DFT results

CaLuHf<sub>2</sub>N<sub>4</sub> (No. 166) was studied in r2SCAN, for the best-conducting or the mean polarisation, where its ħω_p of the lowest plasmon (most conductive polarisation or polarisation average) equals 1.81 eV.

Within r2SCAN, for the best-conducting or the mean polarisation, Mg<sub>2</sub>TiWN<sub>4</sub> (No. 119) (remark: above a zero of ε1 at 2.04 eV that is too damped to count) is found to have a ħω_p of the lowest plasmon (most conductive polarisation or polarisation average) of 13.88 eV.